Simulation summary

* amorphous InGaZnO4 of low density (5.24 g/cm³), O atom (bonded to 1 In, 1 Ga and 1 Zn at 1.85 to 2.11 Å), defect-free, quenched sample 7: r2SCAN (remark: such values missed their lab check; a learned potential made the glass) quadrupole coupling C_Q of ¹⁷O 5.17 MHz, field-gradient asymmetry η 0.33